{"compound": "corundum (Al2O3)", "system": "C incorporated on the O sublattice neighboring Cl incorporated on the O sublattice, charge 0, spin 1/2, about C1 symmetry, nucleus: Cl with 4 Al at 2.15 to 2.28 Å, part of the defect, 2.62 Å from the atom with the most spin", "method": "HSE", "remark": "the isotropic part lacks core polarization; in a test radical the isotropic part was over 25% off the all-electron value", "principal ³⁵Cl hyperfine value (smallest in size) [MHz]": 51.9, "principal ³⁵Cl hyperfine value (middle in size) [MHz]": 52.2, "principal ³⁵Cl hyperfine value (largest in size) [MHz]": 73.4}